When the reaction MoCpN* → Mo(Cp)* + N* on Mo(110) is calculated with RPBE//rev-vdW-DF2 (remark: this method puts whole depositions too far uphill), the reaction energy for separately adsorbed reactants and products is 0.41 eV.
When the reaction O-H* + Ru(cymene)(chd) → O-Ru(chd)(cymene·H)* (Ru(cymene)(chd) = (1,3-cyclohexadiene)(p-cymene)ruthenium) at a full inhibitor layer of bis(dimethylamino)dimethylsilane (bound by SiMe2(NMe2)2 + H* → SiC4H12N* + C2H7N; 0.7 per nm²) on methyl-terminated amorphous SiO2 with residual OH (2.8 Si-CH3 and 1.4 OH per nm²), a model of SiOCH (supercell area of 1.45 nm²) is calculated with HSE06-D3(BJ)//r2SCAN+rVV10 (remark: not checked against measurements; one patch of a glass that a learned potential made; the slab may have a lower form), the reaction energy from the separated reactants to the adsorbed products is 0.34 eV.
When the reaction [C4H9S]* + HfI4 → I* + [C4H9S]HfI3 at a full inhibitor layer of butanethiol (bound by BuSH → C4H9S* + ½ H2; 5.7 per nm²) on clean (0001) surface of ruthenium (supercell area of 1.57 nm²) is calculated with r2SCAN+rVV10 (remark: not checked against measurements; the separated products may be too high), the net reaction energy with reactants and products at infinite separation is 0.21 eV.
When the reaction Ru(EtCp)2 → C14H17Ru* + H* (by C-H scission; Ru(EtCp)2 = bis(ethylcyclopentadienyl)ruthenium) at a full inhibitor layer of 2,2,6,6-tetramethyl-3,5-heptanedione (enol) (bound by Hthd → C11H19O2* + ½ H2; 1.3 per nm²), less one molecule per cell, on clean (111) surface of copper (supercell area of 1.48 nm²) is calculated with optB88-vdW//r2SCAN+rVV10 (remark: not checked against measurements; no path to this product was searched; the inhibitors move aside, over an unknown barrier), the reaction energy from the separated reactants to the adsorbed products is -0.81 eV.